First-principles data

| Crystal | Symmetry | Method | Remark | Alloy formation enthalpy from the P-3m1 parent compounds Co2Al3 and Ni2Al3 [meV per atom] |
|---|---|---|---|---|
| Al9Ni4Co2 | R3 | optB88-vdW | doubtful: it includes the strain energy of another functional's geometry | -6.569 |